Crystal	Space group	Method	Result
triclinic KNaMnSe3	P-1	r²SCAN+rVV10	theoretical band gap in the semiconducting spin channel 1.73 eV
monoclinic Cu2Au6In	C2/m	DFT (r2SCAN)	magnitude of C_Q(In) 86.1 MHz; In NQR frequency ν_NQR (highest line) 13.1 MHz
monoclinic Ca8RhZn2	C2/m	DFT (r2SCAN)	DOS at E_F 0.95 per eV per atom
monoclinic Ag3Al5	Cm	DFT (r2SCAN)	hyperbolic bandwidth 0.00 eV; average interband ε₂ between 800 and 2500 nm 93
Ti4AlSnN2	P-6m2	DFT (r2SCAN)	bare conduction-electron plasma energy E_p 3.96 eV; lowest bare plasma energy over all polarisations 2.56 eV; first (lowest) plasmon energy 15.01 eV; opaque-surface solar absorptance α_sol 44 %; T_vis of a 10 nm film 22 %; hyperbolic bandwidth 0.00 eV
LiTl(SeO4)2	C2/m	r²SCAN shifted to the HSE06 gap	static index of refraction (electronic only) 1.86; optical dielectric constant 3.46; refractive index at a wavelength of 589 nm 1.91; long-wavelength birefringence 0.047; Δn(589 nm) 0.045; Abbe number 26
tetragonal YTiSb	I4/mmm	DFT (r2SCAN)	average Bader volume of Y 17.7 Å^3; average Bader volume of Ti 16.6 Å^3; average Bader volume of Sb 37.3 Å^3
TlOsCl5	P-1	r²SCAN+rVV10	total magnetic moment per atom 0.00 Bohr magnetons per atom
cubic Ca6MnO8	Fm-3m	r²SCAN+U	distance to the convex hull 19 meV per atom; ρ 3.41 g/cc
RuIrGaAl	Pmmm	DFT (r2SCAN)	atomic volume 13.4 Å3/atom
rhombohedral CaZr4S8	R-3m	DFT (r2SCAN)	C11 134 GPa; C12 31.2 GPa; C13 20.1 GPa; C33 49.2 GPa; C44 22.6 GPa; C14 -7.4 GPa
monoclinic NaSnBrF2	P2_1/m	DFT (r2SCAN)	electric field gradient V_zz at Na -0.48 ×10²¹ V/m²; η_Q(Na) 0.11; magnitude of C_Q(Na) 1.20 MHz; Na NQR frequency ν_NQR (highest line) 0.604 MHz; electric field gradient V_zz at Sn -17.3 ×10²¹ V/m²; η_Q(Sn) 0.18
monoclinic Ba4IrAg3	Pm	DFT (r2SCAN)	plasma frequency ω_p 2.59 eV; RMS Fermi velocity 3.71 ×10⁵ m/s; figure of merit ρ_0λ 28.8 ×10⁻¹⁶ Ω m²; minimum plasma energy ħω_p 2.46 eV; max. plasma freq. 2.69 eV; ρλ product along the best axis 27.0 ×10⁻¹⁶ Ω m²
HoBe3As3	R-3	DFT (r2SCAN)	minimum beryllium–arsenic bond distance d_min 2.29 Å; minimum holmium–arsenic bond distance d_min 2.84 Å
orthorhombic VPd3Pt	Cmcm	DFT (r2SCAN)	Bader partial charge averaged over V sites 1.35 e; Bader partial charge averaged over Pd sites -0.22 e; Bader partial charge averaged over Pt sites -0.67 e
rhombohedral Rh3SnB	R-3m	DFT (r2SCAN)	average interband ε₂ between 800 and 2500 nm 37